First-principles data

Crystal & Space group & Case & Theory & Surface energy γ [J/m^2] \\
\hline
Mg1 S1 Se2 Zn2 (100) surface & Imm2, No. 44 & film 9.9 angstroms in thickness & PET-OMat-S+D3(BJ) (machine-learned potential) & 0.59 \\